Calculated properties

crystal; symmetry; system; functional; remark; substitutional energy [eV]
ordered Mg0.625Zn0.375O; I4/mmm; Cu_{Mg} defect (site 2 of 2), 1/10 substitution; r2SCAN meta-GGA; -; 4.8
Cu3Sn; P63/mmc; Au substituting for Sn, 1 in 6; HSE06 hybrid DFT; doubtful; 0.1
BaTiO3; C2221; Lu substituting for Ba (site 1 of 2), 1 in 6; r2SCAN+D3(BJ)-ATM; -; 1.0
Al4C6Hf2Zr; R-3m; Zn_{Al} defect (site 1 of 2), 1/16 substitution; PET-OMat-S (machine-learned potential); -; 2.0
HfK2O6Ta; Fm-3m; Cs_{K} defect, 1/8 substitution; PET-OMat-S (machine-learned potential); -; 1.2
CrCu2S4; -; Fe_{Cu} defect in a sheet, 1/8 substitution; r2SCAN+rVV10; doubtful; -0.8
FeIr3; P4/mmm; W_{Fe} defect, 1/8 substitution; SevenNet-0 (machine-learned potential); -; -0.8
Ga3Mg3Pd2Rh; P-62m; Cu_{Mg} defect, 1/9 substitution; DFT (PBEsol); -; 0.9
CN2OSn2; Pccn; P_{O} defect, 1/8 substitution; r2SCAN meta-GGA; -; 5.2
ilmenite-type GeO3Zn; R-3; Sn_{Zn} defect, 1/8 substitution; TM; doubtful: it includes the strain energy of another functional's geometry; 2.2
Ge2IrNiSi2; R-3m; Bi_{Ge} defect, 1/8 substitution; DFT (PBEsol); -; 1.7
CrMo7; R-3m; Cu_{Cr} defect, 1/4 substitution; r2SCAN meta-GGA; doubtful; 0.5